First-principles data

compound & symmetry & case & method & result \\
\hline
orthorhombic Ge$_2$BiIn$_3$Se$_8$ & C222 & - & LAK & density of states within about 0.4 eV of the Fermi level 0.168 states/eV per atom \\
cubic tellurium & Pm-3m & relaxed from Pmma & DFT (LDA) & density of states within about 0.4 eV of the Fermi level 0.580 states/eV per atom \\
NbW2ReS8 & Pmm2 & biaxial ε∥ = -1.6%, (010) plane & rev-vdW-DF2 & density of states within about 0.4 eV of the Fermi level 0.387 states/eV per atom; energy relative to the unstrained cell 7.177 meV/atom; mean in-plane stress, positive in tension -3.586 GPa \\
C15 Mg$_2$La & Fd-3m & - & DFT (r2SCAN) & density of states within about 0.4 eV of the Fermi level 0.886 states/eV per atom; energy relative to the Cmcm structure -121.1 meV/atom \\
trigonal intermetallic CoAg$_3$Cu$_2$Sn$_6$ & P-3m1 & - & DFT (PBEsol) & density of states within about 0.4 eV of the Fermi level 0.457 states/eV per atom \\
orthorhombic platinum nickel silicide PtNi$_3$Si$_4$ & Pmc2$_1$ & -1.5% (001) biaxial strain & DFT (PBE) & density of states within about 0.4 eV of the Fermi level 0.282 states/eV per atom; mean in-plane stress, positive in tension -4.199 GPa \\
orthorhombic NbWCN & Pmn2$_1$ & - & r²SCAN+SOC & density of states within about 0.4 eV of the Fermi level 0.114 states/eV per atom \\
Mo3ReS5Se3 & P3m1 & +1.6% biaxial strain in the (0001) plane & optB88-vdW & density of states within about 0.4 eV of the Fermi level 0.249 states/eV per atom; spin polarisation near the Fermi level 8.07 %; largest spin moment on one atom 0.220 μB \\